Sr5V2N6 (space group C2/c) by r²SCAN -> conduction-band density-of-states effective mass 2.6 mₑ, conduction band effective density of states Nc at 300 K 1.1e+20 per cm³, splitting between the lowest and second-lowest conduction bands 0.12 eV, hole mass 2.9 mₑ, valence-band density-of-states effective mass 3.8 mₑ, effective valence band density of states (300 K) 1.9e+20 per cm³
C5H7N3O2 (space group P-1) by r2SCAN+rVV10 -> N 2p orbital occupancy per atom 3.1, N 2p-band center vs. VBM (occupied states) -3.62 eV